Simulation summary

[r2SCAN] TiSn2Ge3Se12 (space group No. 1) (remark: doubtful): average electron effective mass = 2.28 m₀
[PBEsol] HgPb2Se2Cl2 (space group No. 12), at the lattice parameters of Pb2HgS2Cl2: average electron effective mass = 0.49 m₀
[r²SCAN+D3(BJ)] PtZrS4 (space group No. 10), ε_[001] = +1%, uniaxial: average electron effective mass = 0.45 m₀
[r2SCAN] Sn3TiO8 (space group No. 71), (001)-plane biaxial strain: -2%: average electron effective mass = 1.32 m₀
[r2SCAN] GaScYN3 (space group No. 44), at a pressure of 2.5 GPa: average electron effective mass = 0.38 m₀
[LDA] alpha-MoO3 (space group Pnma): average electron effective mass = 0.90 m₀
[r2SCAN] Mg2As2O7 (space group P-1): average electron effective mass = 0.43 m₀
[SCAN] LaScCu2O4 (space group P-3m1): average electron effective mass = 1.01 m₀
[PBEsol] In2S3 (space group R-3c), +0.5% uniaxial strain along [11-20]: average electron effective mass = 0.07 m₀
[HSE06] Ge3ZnS4 (space group R-3m): average electron effective mass = 0.15 m₀
[rSCAN] SrBa3Ge2O6 (space group No. 164): average electron effective mass = 0.77 m₀
[HSE06] Ag2ScAlSTe3 (space group P1), on the lattice of Ag2AlGaSTe3 (remark: doubtful): average electron effective mass = 0.44 m₀
[GAM] BiAuCs2 (space group No. 63), (100)-plane biaxial strain: -3%: average electron effective mass = 0.19 m₀
[vdW-DF3-opt2] LiNa3O4 (space group No. 38): average electron effective mass = 1.13 m₀
[LDA] Na2NbVS4 (space group P-6m2): average electron effective mass = 0.83 m₀
[PBEsol] BiScCl6 (space group R-3): average electron effective mass = 0.72 m₀